First-principles data

monoclinic Sn2Pt2S4Te3Se (space group #8) was studied in SCAN+rVV10 (remark: doubtful: it includes the strain energy of another functional's geometry), where its mixing enthalpy with respect to P2/m SnPtS2Te2 and P2/m SnPtS2Se2 equals 2.716 meV/atom. monoclinic SnPtS2TeSe (space group #12) was studied in SCAN+rVV10 (remark: doubtful: it includes the strain energy of another functional's geometry), where its mixing enthalpy with respect to P2/m SnPtS2Te2 and P2/m SnPtS2Se2 equals -0.162 meV/atom.